Simulation summary

We ran SCAN+rVV10 on monoclinic SnSTe (C2/m) (under biaxial strain of +1.6% in the (100) plane, other dimensions fixed) and found that its near-Fermi-level density of states (DOS, window half-width ≈ 0.2 eV) is 0.168 states/eV per atom.